CdZn2V6O12 in I41/a
functional: r2SCAN+U
theoretical density: 5.31 g cm⁻³
decomposition energy ΔE<sub>d</sub> (compound minus competing phases): 7 meV per atom

K<sub>5</sub>Mn<sub>6</sub>Sb<sub>4</sub>As<sub>2</sub> in I4/mmm
functional: DFT (PBE)
theoretical density: 4.24 g cm⁻³
decomposition energy ΔE<sub>d</sub> (compound minus competing phases): 72 meV per atom
crystal binding energy relative to isolated atoms: 2.86 eV atom⁻¹
DOS at the Fermi level: 0.17 per eV per atom